SnHgNa2SSe3 in Cm
functional: r2SCAN
E<sub>form</sub>: -0.7 eV per atom

Al<sub>5</sub>AsSb<sub>4</sub> in Imm2, #44
functional: PET-OMAD-S+D3(BJ) (machine-learned potential)
E<sub>form</sub>: -0.1 eV per atom

AgGaAl<sub>5</sub> in P4/mmm, #123
functional: N12
E<sub>form</sub>: 0.1 eV per atom

Sc<sub>2</sub>ZrZn in P4/mmm, #123
functional: WC
remark: doubtful: it includes the strain energy of another functional's geometry
E<sub>form</sub>: -0.2 eV per atom

KNa<sub>2</sub>Au<sub>3</sub>P<sub>2</sub> in R-3m, #166
functional: HSE06
E<sub>form</sub>: -0.5 eV per atom

Zr<sub>2</sub>ZnN in P6<sub>3</sub>/mmc, #194
functional: r2SCAN
E<sub>form</sub>: -1.1 eV per atom

KOsF<sub>6</sub> in R-3m, #166
functional: HSE06
E<sub>form</sub>: -2.3 eV per atom

rhombohedral BiAlO3 in R3c
functional: PBEsol
E<sub>form</sub>: -2.2 eV per atom

GaB<sub>3</sub>N<sub>3</sub>As in R3m, #160
functional: PBEsol
E<sub>form</sub>: -0.3 eV per atom

ZnAu2Sn in Fm-3m
functional: PET-OMat-S (machine-learned potential)
E<sub>form</sub>: 0.0 eV per atom

In<sub>5</sub>Sb<sub>3</sub>Te<sub>3</sub> in Pmm2, #25
functional: HSE06
E<sub>form</sub>: -0.3 eV per atom

CaBiBO<sub>4</sub> in C2/m, #12
functional: r²SCAN+D3(BJ)
remark: doubtful: it includes the strain energy of another functional's geometry
E<sub>form</sub>: -2.4 eV per atom

L11 AuCu
functional: r²SCAN+SOC
E<sub>form</sub>: 0.0 eV per atom
measured: AuCu (phase not stated): formation enthalpy -4.46 kcal/mol (298.15 K)

I-Cu<sub>2</sub>WS<sub>4</sub>
functional: LDA
E<sub>form</sub>: -0.5 eV per atom

Ba<sub>2</sub>SrCdS<sub>4</sub> in P2/m, #10
functional: MACE-MPA-0 (machine-learned potential)
E<sub>form</sub>: -1.6 eV per atom

AuInPd<sub>2</sub> in P4/mmm, #123
functional: rSCAN
remark: doubtful: it includes the strain energy of another functional's geometry
E<sub>form</sub>: -0.4 eV per atom